Simulation summary

rev-vdW-DF2 gives CCHCHCHCCHC on Ru(10$\bar{1}$1) (remark: this method missed its lab check) a ΔE$_{f}$ [CH$_{4}$(g)/H$_{2}$(g) reference] of 5.30 eV.

optB88-vdW//rev-vdW-DF2 gives the reaction HF* → F* + H* on Ni/Si-terminated NiSi(111) (remark: not checked against measurements) a reaction energy at infinite separation of the adsorbed species of -2.20 eV.

r2SCAN+rVV10 gives initially clean a-InGaZnO$_{4}$ after O → 2 Br exchange at 3.4 O sites per nm² (periodic surface cell, 1.16 nm² in area) (remark: a rebuilt layer, which a real surface needn't reach; from a provisional projection; one patch of a glass that a learned potential made) a bond-averaged Br-Ga ICOHP for added Br atoms with Ga coordination number 1 of -6.81 eV and an average Br–Ga ICOBI of added Br atoms coordinated to 1 Ga of 0.96.

LAK predicts that YAgSn in P63mc (r2SCAN structure) has an average carrier speed at the Fermi level of 5.54 ×10⁵ m/s.

r2SCAN+rVV10 gives antipolar orthorhombic (Pbca) HfO2 with Ga on 12.5% of the cation sites and Ta on 12.5% of the cation sites (stress-free, one quasi-random Hf24Ga4Ta4O64 cell) (remark: not checked against measurements) a shortest pseudocubic lattice parameter of 4.945 Å, an intermediate pseudocubic lattice parameter of 5.011 Å and a maximum pseudocubic lattice parameter of 5.168 Å.

LAK on r2SCAN geometries predicts that a Ga atom (bonded to 4 O; to 5 O without the defect; 2.55 Å from the defect) at interstitial H (charge -1; as H on metal; nearest metals Ga at 1.6 Å, Ga at 2.5 Å, Ga at 2.8 Å, Ga at 3.0 Å and Ga at 3.3 Å) in amorphous Ga-Zn oxide (Ga:Zn = 5:1) (remark: such values missed their lab check; a learned potential made the glass; usually not the lowest form at this charge) has a C_Q(⁷¹Ga) of -27.8 MHz.

r2SCAN+rVV10 gives the reaction Si-O + NH3 → Si-NH2 + H-O of one molecule with one Si-O bond in porous organosilicate glass (SiCOH) with two methyl groups to three Si (modelled as Si27C18O45H54) (at one 1.64 Å bond picked for a low transition state, with the attacked Si bonded to 3 O and 1 C, and the leaving O to 2 Si at an angle of 131° to the bond, in the product) (remark: the glass is a bond-switching model) a Si–O distance for the scissile bond (attacked to departing atom) of 3.45 Å, a d(Si–N) between the attacked atom and the N from the molecule of 1.74 Å, an interatomic distance between the reacting molecule's N and the migrating H of 1.68 Å and an internuclear distance r from the migrating H to the leaving-group O of 1.01 Å.

r2SCAN molecular dynamics predicts that the recoil ejection of H from the surface of amorphous SiO$_{2}$ with a free OH surface concentration of 1.4 × 10¹⁴ cm⁻² (single recoil event of 7.391 eV, outermost H knocked outward at 0° to the surface normal, 1 H-O bond to the substrate, 1.45 nm² supercell at 0 K) (remark: a learned potential made the glass) has a potential energy change at 1.45 fs of 0.68 eV, a potential energy change at 3.06 fs of 2.56 eV, a potential energy change at 5.01 fs of 4.17 eV, a potential energy change at 8.22 fs of 4.99 eV and a potential energy change at 13.77 fs of 5.40 eV.

rev-vdW-DF2 predicts that AlHCl2 adsorbed on Al/Ir-terminated IrAl(110) (remark: a bond is so stretched that an adsorbate may be little more than its pieces) has a change in zero-point vibrational energy (ZPVE) upon adsorption of 0.03 eV, a Bader net charge Q$_{ads}$ of 0.35 e, a Δφ on adsorption at 1.02 nm² per adsorbate of 0.43 eV and a highest-frequency harmonic mode of the adsorbate of 1966 cm-1.

HISS predicts that F on O's site in amorphous In-Ga-Zn oxide (In:Ga:Zn = 3:1:1) (at an O site originally bonded to In at 2.03 Å, In at 2.06 Å, In at 2.09 Å) (remark: a learned potential made the glass; not checked against measurements; one site in one model) has a V_O filling energy per ½F$_{2}$ (charge 0 vacant, +1 occupied, ε$_{F}$ at the CBM, negative if energy is released) of -4.65 eV and a V_O filling energy per ½F$_{2}$ (charge +2 vacant, +1 occupied, ε$_{F}$ at the CBM, negative if energy is released) of -5.02 eV.

RPBE//rev-vdW-DF2 gives the formation of 2 NH$_{2}$* from N$_{2}$H$_{4}$* on Mo(110) at a precoverage of 2.7 CH$_{2}$CHCH$_{2}$ nm⁻² (slab area 1.12 × 10⁻¹⁴ cm² per cell) (remark: any barrier to entering the layer is left out) an E$_{TS}$ − E(gas-phase reactant) of -0.03 eV.

r2SCAN on HSE06 geometries gives Cr on Ga's site in β-Ga2O3 in C2/m (charge +2, spin 1/2, on the Ga site with 4 O at a mean 1.84 Å, about Cs symmetry, nucleus: Ga with 4 O at 1.82 to 1.92 Å, 3.06 Å from the atom with the most spin, mean of 2 alike) (remark: the isotropic part lacks core polarization; in a test radical the isotropic part was over 25% off the all-electron value) an isotropic hf interaction constant a of ⁶⁹Ga of 53.9 MHz and a ⁶⁹Ga anisotropic hyperfine parameter b (A∥ = a + 2b) of 3.69 MHz.

HSE06 (partly with r2SCAN force constants) + T-matrix and Boltzmann transport gives P on N's site in wurtzite InN in P63mc (neutral, averaged over directions) (remark: the same calculation in r2SCAN missed its lab check) a defect concentration for a 10% reduction in lattice thermal conductivity at 300 K of 1e+19 cm^-3 and a defect concentration for a 50% reduction in lattice thermal conductivity at 300 K of 1.6e+20 cm^-3.

PBEsol (partly with r2SCAN force constants) + T-matrix and Boltzmann transport gives a N$_\text{i}$ center in zinc-blende BP (q = +1, n$_{def}$ = 1 × 10²⁰ cm⁻³, no scattering by free carriers) (remark: the same calculation in r2SCAN missed its lab check on dopants that give free carriers; from a small supercell, whose images affect the defect strongly) a lattice contribution to thermal conductivity at 300 K including boundary scattering with L$_{b}$ = 20 nm of 25.8 W/m·K, a lattice contribution to thermal conductivity at 300 K including boundary scattering with L$_{b}$ = 100 nm of 55.5 W/m·K and a lattice contribution to thermal conductivity at 300 K including boundary scattering with L$_{b}$ = 1000 nm of 94.3 W/m·K.

LC-ωPBE-D3(BJ)/SMD//B3LYP-D4 predicts that the aqueous reaction of water with the SiCN model cluster Si(NH$_{2}$)$_{3}$-NHSi(CH$_{3}$)$_{3}$ that breaks the Si–N bond (3 additional explicit water molecules, pure water, associative mechanism) (remark: this method missed its lab check; the change with temperature is unreliable; ωB97M-V's Si-N barriers are far below those from measured etch rates) has a per-bond log10 TST rate (rate in s⁻¹) in water alone at T = 80 °C of 0.3 and a per-bond log10 TST rate (rate in s⁻¹) in water alone at T = 160 °C of 0.9.

transition-state theory on r2SCAN+rVV10 gives the reaction H* + H* → H2(g) (recombinative desorption; both atoms leave one Si atom) with both atoms from the first of two neighbouring top atoms that aren't dimerised (SiH-H and GeH-H) on H-covered Si(001)-2×1 (slab model with a 2.36 nm² lateral cell) (remark: this method missed its lab check on barriers) a common logarithm of the reaction rate constant over the barrier (s⁻¹) at T = 400 °C of -0.6, a common logarithm of the reaction rate constant over the barrier (s⁻¹) at T = 600 °C of 2.7, a common logarithm of the reaction rate constant over the barrier (s⁻¹) at T = 800 °C of 4.7 and a common logarithm of the reaction rate constant over the barrier (s⁻¹) at T = 1000 °C of 6.2.

HSE06 (partly with r2SCAN force constants) + T-matrix and Boltzmann transport predicts that P on Ga's site in zinc-blende GaAs in F-43m (charge +2, no free-carrier scattering, 1e20 defects/cm³) (remark: the same calculation in r2SCAN missed its lab check on dopants that give free carriers; the defect's scattering is probably a little low) has a lattice contribution to thermal conductivity at 300 K including boundary scattering with L$_{b}$ = 20 nm of 5.95 W/m·K, a lattice contribution to thermal conductivity at 300 K including boundary scattering with L$_{b}$ = 100 nm of 12.6 W/m·K and a lattice contribution to thermal conductivity at 300 K including boundary scattering with L$_{b}$ = 1000 nm of 24.0 W/m·K.

PBE0-D3(BJ)//ωB97X-D3(BJ) predicts that gaseous WH2F2 (name: difluorodihydridotungsten) (remark: not checked against measurements; a ground state's spin is unsure) has a VIE of 8.85 eV, an adiabatic IE of 8.31 eV, an electron affinity (vertical) of 0.67 eV, an adiabatic electron affinity (EA_a) of 0.92 eV and an anion VDE of 1.95 eV.

scalar-relativistic MP2 predicts that an isolated pair of neutral C and Pd atoms (lowest electronic state found, head-on collision, by centre-of-mass energy) (remark: not checked against measurements) has an apsis of the collision at 1 eV of 1.290 Å, an apsis of the collision at 3 eV of 1.247 Å, an apsis of the collision at 10 eV of 1.145 Å, an apsis of the collision at 30 eV of 0.994 Å, an apsis of the collision at 100 eV of 0.797 Å and an apsis of the collision at 300 eV of 0.614 Å.

r2SCAN meta-GGA gives Co$_\text{i}$ migration in cubic W in Pm$\bar{3}$n a Bader charge on Co in the most stable configuration of -0.86 e, a m_Co, lowest-energy state of 0.73 μB, a ΔV$_{rel}$ (ground state) of 14.8 Å^3 and a shortest Co-W distance in the lowest-energy state of 2.20 Å.

r2SCAN with half a core hole gives an O atom (neighbours Ga at 1.89 Å (which has 4 O), Zn at 2.04 Å (4 O), In at 2.13 Å (6 O), In at 2.44 Å (6 O)) in amorphous In-Ga-Zn-O (In:Ga:Zn = 5:1:6) (pristine, quenched model 1, 1 eV broadening, energies calibrated against the measured ZnO peak) (remark: not checked against measurements; a learned potential made the glass) an O K-edge XAS peak cross-section (1st of 2 peaks) of 1.02 Mb and an oxygen K-edge photoabsorption cross section at peak 2 of 2 of 1.10 Mb.

scalar-relativistic PBE0 gives an isolated pair of neutral As and Cs atoms (lowest electronic state found, relative to the separate atoms) (remark: not checked against measurements) a V(r = 0.3 Å) of 10587.0 eV, a V(r = 0.35 Å) of 7195.4 eV, a V(r = 0.4 Å) of 5002.7 eV, a V(r = 0.45 Å) of 3522.3 eV, a V(r = 0.5 Å) of 2566.5 eV and a V(r = 0.6 Å) of 1465.2 eV.

r2SCAN meta-GGA gives orthorhombic CaAuSn in Imm2 (r²SCAN geometry, a < b < c setting) a specific Sharvin conductance, (111) plane of 0.282 ×10¹⁵ S/m².

LAK + defect scattering theory predicts that a W$_\text{Si}$ center in cubic NiSi$_{2}$ in Fm$\bar{3}$m (remark: not checked against measurements; the real crystal may never be dilute in its defects) has a Δρ$_{0}$/c in the dilute limit of 55.5 μΩ cm per at.%.